DFT-PBEsol run on B3N2P [I-4m2], +0.75% biaxial strain in the (110) plane (remark: without LO-TO splitting) finished: maximum zone-center phonon frequency (no LO-TO splitting) = 1023 cm⁻¹
DFT-PBEsol run on CsRb2Au3Sb2 [R-3m], on the lattice of CsRb2Au3As2 (remark: doubtful) finished: average electronic part of the relative permittivity = 10.61, isotropically averaged refractive index n(λ → ∞) = 3.258
DFT-PBEsol run on CrPd2 [Fmmm] finished: volume = 13.8 A^3/atom
DFT-HSE06 run on Ti2VSn [P4/mmm] finished: lowest optical phonon frequency at Γ (imaginary shown as negative) = 159.5 cm⁻¹